DFT results

α-alumina (R-3c, #167), Fe interstitial (Fe_i), charge -1, spin 1/2, about C1 symmetry, nucleus: Fe with 3 O at 1.86 to 2.08 Å and 3 Al at 2.14 to 2.26 Å, part of the defect and with the most spin | HSE06 (remark: transition-metal guests' couplings missed their lab check; this charge is never the stable one; the orbital term is left out, and may be large) | ⁵⁷Fe hyperfine principal value of smallest magnitude: -16.2 MHz | ⁵⁷Fe hyperfine coupling constant A2 (principal values A1, A2, A3 in order of magnitude): -37.9 MHz | principal ⁵⁷Fe hyperfine coupling constant of largest magnitude: -74.5 MHz | core-polarization contribution to the ⁵⁷Fe isotropic hyperfine coupling constant: -38.8 MHz